compound, space group, functional, ρ_calc [g/cm^3], energy above the convex hull of competing phases [meV atom⁻¹], E_coh per atom [eV atom⁻¹], density of states at the Fermi level [per eV per atom]
Mg₃TiSe₅, No. 164, r2SCAN+rVV10, 4.52, 61, 4.01, 0.10